Computed values

Ga2AlSb3 (P63mc), (10-10) surface, 3.7 Å film; PBEsol; E_vac − E_CBM: 3.8 eV
triclinic Ta2NiF12 (P-1, No. 2), sheet, 2 layers; r2SCAN; E_vac − E_CBM: 5.0 eV
orthorhombic AuRbSe (1 0 0) surface (Cmcm, No. 63), 10.1 Å film; LDA; E_vac − E_CBM: 2.7 eV
trigonal SrSbAsO6 (11-20) surface (P312, No. 149), 10.2 Å film; HSE06; E_vac − E_CBM: 4.0 eV
PtTe, (101) film, about 14 Å thick, with O for the outermost Te; HSE06; E_vac − E_CBM: 5.0 eV
W3Mo2S7Se3 (Cm), sheet, 2 layers; optB88-vdW (remark: doubtful); E_vac − E_CBM: 3.8 eV
Ga3Al2P4Sb (Cm), (010) surface, 7.9 Å film; r2SCAN (remark: doubtful: the cell isn't fully relaxed); E_vac − E_CBM: 4.1 eV
tetragonal BiCdBaF (1 0 0) surface (P4/nmm, No. 129), 6.9 Å film; r2SCAN; E_vac − E_CBM: 2.5 eV
orthorhombic ZnHgMgS3 (0 1 0) surface (Imm2, No. 44), 6.0 Å film; HSEsol; E_vac − E_CBM: 3.7 eV
monoclinic InSbTe4 (0 1 0) surface (C2/m, No. 12), 6.5 Å film; PBEsol; E_vac − E_CBM: 4.7 eV
monoclinic SrTeO4 (0 0 1) surface (C2/c, No. 15), 4.1 Å film; LDA; E_vac − E_CBM: 4.5 eV
NaPrTiO4 (P4/nmm), (100) surface, 3.7 Å film; r2SCAN+SOC; E_vac − E_CBM: 2.2 eV
orthorhombic LuYS3 (1 1 0) surface (Cmcm, No. 63), 10.7 Å film; mBEEF; E_vac − E_CBM: 4.3 eV
orthorhombic Cd2MgSSe2 (0 1 0) surface (Cmc21, No. 36), 10.9 Å film; SCAN; E_vac − E_CBM: 4.1 eV
trigonal CdSr2O3 (10-10) surface (P-3m1, No. 164), 12.3 Å film; HSE06; E_vac − E_CBM: 2.0 eV
ZrSnS4, sheet; r2SCAN; E_vac − E_CBM: 5.3 eV